Computed values

At the PET-OMAD-S (machine-learned potential) level, ordered Ba₀.₇₅Sr₀.₂₅O (Pm-3m) (remark: doubtful: the cell and its end members may not have kept one structure) shows an energy of mixing from SrO and BaO in the Fm-3m structure of 36.47 meV/atom.